{"formula": "Cs2Au2Cl5", "sg": "I-42m", "xc": "rev-vdW-DF2", "magnetic moment [μB/atom]": 0.00}
{"formula": "CsNbOF4", "sg": "P4, No. 75", "xc": "r2SCAN+rVV10", "magnetic moment [μB/atom]": 0.00}
{"formula": "Li2CaSiO4 (lithium calcium silicate)", "sg": "I-42m, No. 121", "xc": "r2SCAN", "magnetic moment [μB/atom]": 0.00}
{"formula": "Nb3N4", "sg": "Pm-3m, No. 221", "xc": "r2SCAN", "magnetic moment [μB/atom]": 0.00}
{"formula": "TlGeI2Cl", "sg": "Pm, No. 6", "xc": "r2SCAN+rVV10", "magnetic moment [μB/atom]": 0.00}
{"formula": "Th3N4 (thorium(IV) nitride)", "sg": "R-3m, No. 166", "xc": "r2SCAN+rVV10", "magnetic moment [μB/atom]": 0.00}
{"formula": "NaCl (table salt)", "xc": "r2SCAN+rVV10", "magnetic moment [μB/atom]": 0.00}
{"formula": "K2I3Br", "sg": "C2/m", "xc": "r2SCAN+rVV10", "magnetic moment [μB/atom]": 0.00}
{"formula": "Rh4H3", "sg": "Fd-3m, No. 227", "xc": "r2SCAN", "magnetic moment [μB/atom]": 0.50}
{"formula": "Na6Te5", "sg": "Imm2", "xc": "r2SCAN", "magnetic moment [μB/atom]": 0.00}
{"formula": "EuHfZr2N4", "sg": "R3m, No. 160", "xc": "r2SCAN", "magnetic moment [μB/atom]": 0.00}
{"formula": "AlSbO4 (aluminum antimonate)", "sg": "Pnc2, No. 30", "xc": "HSE06", "magnetic moment [μB/atom]": 0.00}
{"formula": "Cd3Ge4Te7", "sg": "R3", "xc": "r2SCAN+rVV10", "magnetic moment [μB/atom]": 0.00}
{"formula": "TmAg2SbS4", "sg": "P2", "xc": "r2SCAN", "remark": "4f moments left out", "magnetic moment [μB/atom]": 0.00}
{"formula": "AgBiF4", "sg": "I4_1/amd, No. 141", "xc": "r2SCAN+rVV10", "magnetic moment [μB/atom]": 0.00}
{"formula": "MoCoNi2", "sg": "I4/mmm, No. 139", "xc": "PBEsol", "magnetic moment [μB/atom]": 0.00}